First-principles data

At the r2SCAN+rVV10 level, LiVWS4 in Pmma shows a crystallographic density D_x of 5.38 g/cc, a decomposition energy (negative if stable) of 27 meV per atom and a cohesive energy E_c of 5.05 eV atom⁻¹. According to r2SCAN+rVV10, Te7S in P3_221 has a crystallographic density D_x of 5.73 g/cc, a decomposition energy (negative if stable) of 36 meV per atom and a cohesive energy E_c of 2.54 eV atom⁻¹. At the GGA-PBEsol level, Ti3ZnN in Pm-3m shows a crystallographic density D_x of 5.54 g/cc, a decomposition energy (negative if stable) of 10 meV per atom and an electronic DOS g(E_F) of 0.69 per eV per atom. At the LDA level, Y2AsBr2 in R-3m shows a crystallographic density D_x of 5.24 g/cc, a decomposition energy (negative if stable) of -70 meV per atom and an electronic DOS g(E_F) of 0.25 per eV per atom. According to r2SCAN+rVV10, MgGe3Te4 in Cm has a crystallographic density D_x of 5.84 g/cc, a decomposition energy (negative if stable) of 38 meV per atom and a cohesive energy E_c of 3.27 eV atom⁻¹. At the r2SCAN+rVV10 level, CuSbTe2 in C2/m shows a crystallographic density D_x of 6.61 g/cc and a cohesive energy E_c of 3.06 eV atom⁻¹. According to r²SCAN, Co3Ru in P-6m2 has a crystallographic density D_x of 9.97 g/cc, a decomposition energy (negative if stable) of 150 meV per atom, a cohesive energy E_c of 4.97 eV atom⁻¹ and an electronic DOS g(E_F) of 0.63 per eV per atom. At the r²SCAN level, α-HgS shows a crystallographic density D_x of 7.62 g/cc, a decomposition energy (negative if stable) of -140 meV per atom and a cohesive energy E_c of 1.95 eV atom⁻¹. As measured, it has a density of 8.187 g/cm³ (cinnabar, 298 K, X-ray density). As measured, HgS (phase not stated) has a cohesive energy of 391 kJ/mol (heats of formation). According to r²SCAN, Na2PtH4 in I4/mmm has a crystallographic density D_x of 4.56 g/cc, a decomposition energy (negative if stable) of -32 meV per atom and a cohesive energy E_c of 2.90 eV atom⁻¹. According to r²SCAN, Fe4CoNi5 in P4/m has a crystallographic density D_x of 8.67 g/cc, a decomposition energy (negative if stable) of 31 meV per atom, a cohesive energy E_c of 4.76 eV atom⁻¹ and an electronic DOS g(E_F) of 0.43 per eV per atom. According to r²SCAN, Y7In3N2 in Cmmm has a crystallographic density D_x of 5.93 g/cc, a decomposition energy (negative if stable) of 39 meV per atom, a cohesive energy E_c of 4.85 eV atom⁻¹ and an electronic DOS g(E_F) of 0.39 per eV per atom. At the r2SCAN+rVV10 level, Sr4Dy4AgCu2AuTe6Se6 in Pm shows a crystallographic density D_x of 6.84 g/cc and a decomposition energy (negative if stable) of 38 meV per atom. According to r2SCAN+rVV10, Ba3SiTe5 in Pnma has a crystallographic density D_x of 5.37 g/cc, a decomposition energy (negative if stable) of 7 meV per atom and a cohesive energy E_c of 4.13 eV atom⁻¹. At the r2SCAN+rVV10 level, In6Ga2SeS7 in P1 shows a crystallographic density D_x of 5.03 g/cc, a decomposition energy (negative if stable) of 31 meV per atom and a cohesive energy E_c of 3.57 eV atom⁻¹. At the r2SCAN+U level, K9NaNi5O10 in I4 shows a crystallographic density D_x of 2.88 g/cc and a decomposition energy (negative if stable) of 17 meV per atom. At the r²SCAN level, ZrSnO4 in P2/c shows a crystallographic density D_x of 6.21 g/cc, a decomposition energy (negative if stable) of 40 meV per atom and a cohesive energy E_c of 6.15 eV atom⁻¹. At the r2SCAN+U level, V2WO6 in P4_2/mnm shows a crystallographic density D_x of 6.61 g/cc and a decomposition energy (negative if stable) of -35 meV per atom. Measurements on it find a density of 6.64 g/cm³ (trirutile, powder, X-ray density). According to r2SCAN+rVV10, In3TaSe4 in I-43m has a crystallographic density D_x of 5.93 g/cc, a decomposition energy (negative if stable) of 168 meV per atom and a cohesive energy E_c of 3.92 eV atom⁻¹. According to r²SCAN, AgGeSbSe3 in Cc has a crystallographic density D_x of 5.82 g/cc and a cohesive energy E_c of 3.03 eV atom⁻¹. According to r2SCAN+rVV10, CsGaSnTe4 in P4/nbm has a crystallographic density D_x of 4.68 g/cc, a decomposition energy (negative if stable) of 28 meV per atom and a cohesive energy E_c of 3.04 eV atom⁻¹. According to r2SCAN+rVV10, Ta2W3GeSi9 in I4mm has a crystallographic density D_x of 9.86 g/cc, a decomposition energy (negative if stable) of 45 meV per atom, a cohesive energy E_c of 6.28 eV atom⁻¹ and an electronic DOS g(E_F) of 0.16 per eV per atom. At the r²SCAN level, NaPd3Hg5 in P4/nmm shows a crystallographic density D_x of 12.31 g/cc, a decomposition energy (negative if stable) of 50 meV per atom, a cohesive energy E_c of 1.94 eV atom⁻¹ and an electronic DOS g(E_F) of 0.34 per eV per atom. At the r²SCAN level, LiFe3AlSi3N8 in P-4 shows a crystallographic density D_x of 4.02 g/cc, a decomposition energy (negative if stable) of 115 meV per atom, a cohesive energy E_c of 5.29 eV atom⁻¹ and an electronic DOS g(E_F) of 0.49 per eV per atom. At the r2SCAN+U level, triclinic FeVO4 in P-1 shows a crystallographic density D_x of 3.64 g/cc and a decomposition energy (negative if stable) of 0 meV per atom. In the lab, it shows a density of 3650 kg/m³.